DFT results

## ZrFeIrIn (F-43m)
LDA results
mean density of states in a window of roughly ±0.2 eV centred on EF: 0.299 states/eV per atom
average electron speed at the Fermi level: 2.354 10⁵ m/s

## ScZnCoGa (F4̄3m, No. 216)
WC results
mean density of states in a window of roughly ±0.2 eV centred on EF: 0.712 states/eV per atom
average electron speed at the Fermi level: 3.509 10⁵ m/s

## SrYGa2 (Amm2)
PBEsol results
remark: doubtful: the average over energy may be far from the value at the Fermi level itself, and can even change the other way
mean density of states in a window of roughly ±0.2 eV centred on EF: 0.731 states/eV per atom

## ZrPd₂Zn₃ (P4mm, No. 99)
mBEEF results
mean density of states in a window of roughly ±0.2 eV centred on EF: 0.576 states/eV per atom

## YCo₂Ge₂ (I4/mmm, No. 139), ε_biax = +3% in the (001) plane, all other strains zero
r²SCAN results
mean density of states in a window of roughly ±0.2 eV centred on EF: 0.719 states/eV per atom
energy difference ΔE with respect to the unstrained lattice: 26.57 meV/atom
average in-plane normal stress (+ tensile, − compressive): 8.362 GPa

## Y4AsP2Se (P2/m)
BEEF-vdW results
mean density of states in a window of roughly ±0.2 eV centred on EF: 0.227 states/eV per atom
Voigt–Reuss–Hill shear modulus: 56.40 GPa
polycrystalline Young's modulus (Hill): 137.4 GPa
ν_VRH: 0.218
longitudinal sound velocity vl (polycrystalline): 5.587 km/s
vt (polycrystal): 3.353 km/s

## NbPt₃ (Pm3̄m, No. 221), at the lattice parameters of NbRh₃
optPBE-vdW results
mean density of states in a window of roughly ±0.2 eV centred on EF: 1.272 states/eV per atom
average electron speed at the Fermi level: 2.682 10⁵ m/s

## SrAg₃Ga₂ (P6/mmm, No. 191), at the lattice parameters of SrPt₃Ga₂
MS1 results
mean density of states in a window of roughly ±0.2 eV centred on EF: 0.477 states/eV per atom

## CrB-type ZrSi, under biaxial strain of +1% in the (010) plane
HSE06 results
mean density of states in a window of roughly ±0.2 eV centred on EF: 0.216 states/eV per atom
energy difference ΔE with respect to the unstrained lattice: 3.845 meV/atom
average in-plane normal stress (+ tensile, − compressive): 3.431 GPa

## CaLaNi₂Si₄ (Amm2, No. 38)
TM results
mean density of states in a window of roughly ±0.2 eV centred on EF: 0.421 states/eV per atom

## PtNi₂Al (I4̄m2, No. 119)
LDA (VWN) results
mean density of states in a window of roughly ±0.2 eV centred on EF: 1.246 states/eV per atom
average electron speed at the Fermi level: 2.084 10⁵ m/s
largest single-site spin moment (m_max): 0.000 μ_B

## L10 VPt, [001] axis strained uniaxially by -2%
HSE06 results
mean density of states in a window of roughly ±0.2 eV centred on EF: 0.421 states/eV per atom
average electron speed at the Fermi level: 6.918 10⁵ m/s
energy difference ΔE with respect to the unstrained lattice: 6.100 meV/atom
longitudinal stress in uniaxial tension (+) or compression (−): -7.145 GPa

## Nb₃Ru (Fm3̄m, No. 225)
SCAN results
mean density of states in a window of roughly ±0.2 eV centred on EF: 0.564 states/eV per atom
average electron speed at the Fermi level: 5.521 10⁵ m/s

## RuNi3 (I4/mmm)
PBEsol+SOC results
mean density of states in a window of roughly ±0.2 eV centred on EF: 1.577 states/eV per atom

## TiTaNb (I4mm)
r²SCAN results
mean density of states in a window of roughly ±0.2 eV centred on EF: 1.768 states/eV per atom
average electron speed at the Fermi level: 3.248 10⁵ m/s
free-carrier plasma energy averaged over all directions: 6.197 eV
ab-plane unscreened plasma frequency: 6.667 eV
unscreened plasma frequency along c: 5.129 eV
direction-averaged resistivity scaling figure of merit (ρ0λ): 5.030 10⁻¹⁶ Ω m²

## AlIn2Se2P2 (C2/m)
HSE03 results
mean density of states in a window of roughly ±0.2 eV centred on EF: 0.272 states/eV per atom

## Ti₂Cr (Cmcm, No. 63), +2.4% strain along the [010] axis, no transverse cell relaxation
PBEsol results
mean density of states in a window of roughly ±0.2 eV centred on EF: 1.500 states/eV per atom
energy difference ΔE with respect to the unstrained lattice: 5.283 meV/atom
longitudinal stress in uniaxial tension (+) or compression (−): 4.353 GPa

## Al₄N₂AsSb (Pmm2, No. 25)
HSE06 results
mean density of states in a window of roughly ±0.2 eV centred on EF: 0.136 states/eV per atom

## ScIr₂Al₃ (P6/mmm, No. 191)
HSEsol results
mean density of states in a window of roughly ±0.2 eV centred on EF: 0.459 states/eV per atom

## L12 ZnPt3 (Pm-3m), on the lattice of CoPt3
HSE06 results
remark: doubtful
mean density of states in a window of roughly ±0.2 eV centred on EF: 0.699 states/eV per atom
average electron speed at the Fermi level: 4.940 10⁵ m/s

## BaY (P3̄m1, No. 164)
r²SCAN results
mean density of states in a window of roughly ±0.2 eV centred on EF: 1.443 states/eV per atom
free-carrier plasma energy averaged over all directions: 2.157 eV
ab-plane unscreened plasma frequency: 2.273 eV
unscreened plasma frequency along c: 1.905 eV
direction-averaged resistivity scaling figure of merit (ρ0λ): 29.67 10⁻¹⁶ Ω m²
ab-plane ρ × λ: 26.43 10⁻¹⁶ Ω m²

## TiMoRu₆ (P4/mmm, No. 123)
PBEsol results
mean density of states in a window of roughly ±0.2 eV centred on EF: 1.177 states/eV per atom
Voigt–Reuss–Hill shear modulus: 145.0 GPa
polycrystalline Young's modulus (Hill): 374.4 GPa
elastic stiffness coefficient c11: 434.1 GPa
elastic stiffness coefficient c12: 227.3 GPa
elastic stiffness coefficient c13: 234.1 GPa

## Fe₂Ga₂S₅ (P3̄m1, No. 164), +2.4% strain along the [112̄0] axis, no transverse cell relaxation
r²SCAN results
remark: not the ground state; doubtful: the run may have ended in a false, metastable or unconverged electronic or spin state
mean density of states in a window of roughly ±0.2 eV centred on EF: 0.408 states/eV per atom
spin polarisation near the Fermi level: -97.62 %

## LiYSn₂ (I4/mmm, No. 139)
r2SCAN+D3(BJ)+SOC results
mean density of states in a window of roughly ±0.2 eV centred on EF: 0.313 states/eV per atom
average electron speed at the Fermi level: 6.559 10⁵ m/s